When ordered In0.8Al0.2P (I-4m2) is calculated with MACE-MPA-0+D3(BJ) (machine-learned potential), the incompressibility is 79 GPa. We ran PET-OMat-S+D3(BJ) (machine-learned potential) on MgCd2HgSe4 (Amm2) and found that its incompressibility is 49 GPa. We ran PET-MAD-S 1.6 (machine-learned potential) on MgSc3Cu2 (P4/mmm) and found that its incompressibility is 61 GPa. We ran MACE-MPA-0+D3(BJ) (machine-learned potential) on Cu2HgIn2Se5 (Cm) and found that its incompressibility is 56 GPa. When Pd3PtGe4 (Pm) is calculated with PET-MAD-S 1.6 (machine-learned potential), the incompressibility is 123 GPa. We ran DFT-PBEsol on CoNiCuGa2 (P3m1) and found that its incompressibility is 154 GPa. When Be4IrIn (F-43m) is calculated with DFT-PBEsol, the incompressibility is 176 GPa. When Na2InSbBr6 (R3) is calculated with DFT-PBEsol, the incompressibility is 17 GPa.